At the r²SCAN+rVV10 level, tetragonal ordered Sn0.25Ge0.75O (space group #107) (remark: doubtful: the cell and its end members may not have kept one structure) shows a SnO–GeO mixing energy (P4/nmm endmembers as reference) of 5.780 meV/atom.